Compound & Symmetry & Case & Theory & Remark & Activation energy of diffusion at a fixed vacancy concentration [eV] \\
\hline
TiN & Fm-3m & Cd migration by the vacancy mechanism, on Ti's site, paired with a vacancy of Ti & RPBE on r2SCAN geometries & the same calculation in r2SCAN missed its lab check & 3.16 \\
PtAl$_2$ & Fm$\bar{3}$m & vacancy-mediated migration of gold, on the Al sublattice, in a pair with one Al vacancy & PBEsol on r2SCAN geometries & the same calculation in r2SCAN missed its lab check; an upper bound & 0.81 \\
TaSi$_2$ & P6$_2$22 & vacancy-mediated migration of palladium, on the Si sublattice, in a pair with one Si vacancy & optB86b-vdW on r2SCAN geometries & the same calculation in r2SCAN missed its lab check & 0.73 \\
OsAl & Pm$\bar{3}$m & vacancy-mediated migration of titanium, starting from Ti_Os + V_Os, lowest-energy pair with Ti moved to the Al site & optB86b-vdW on r2SCAN geometries & the same calculation in r2SCAN missed its lab check; an upper bound & 2.59 \\
MoC & P$\bar{6}$m2 & vacancy-mediated migration of indium, on the Mo sublattice, in a pair with one Mo vacancy & PBEsol on r2SCAN geometries & the same calculation in r2SCAN missed its lab check & 2.91 \\
TaB$_2$ & P6/mmm & vacancy-mediated migration of zirconium, on the Ta sublattice, in a pair with one Ta vacancy & DFT-r2SCAN & this method missed its lab check; the ideal crystal is unstable in this method & 6.31 \\
V$_2$N & P$\bar{3}$1m & vacancy-mediated migration of yttrium, substituting for V, as a complex with a vacant V site & DFT-r2SCAN & this method missed its lab check & 2.07 \\
RuSi & Pm$\bar{3}$m & vacancy-mediated migration of potassium, on the Si sublattice, in a pair with one Si vacancy & RPBE on r2SCAN geometries & the same calculation in r2SCAN missed its lab check; may not be converged with the cell's size & 1.80 \\
NbC & Fm-3m & Pt migration by the vacancy mechanism, on Nb's site, paired with a vacancy of Nb & DFT-r2SCAN & this method missed its lab check & 3.56 \\
Mo$_2$C & Pbcn & vacancy-mediated migration of lanthanum, substituting for Mo, with an Mo vacancy partner, cell setting a < c < b & DFT-r2SCAN & this method missed its lab check & 1.78 \\
TiSi & Pnma & vacancy-mediated migration of tungsten, on the Ti site, paired with a V_Ti, axes b < c < a & DFT-r2SCAN & this method missed its lab check & 3.83 \\
HfC & Fm$\bar{3}$m & vacancy-mediated migration of lanthanum, on the Hf sublattice, in a pair with one Hf vacancy & PBEsol on r2SCAN geometries & the same calculation in r2SCAN missed its lab check; an upper bound; a lower path may be missing & 2.14 \\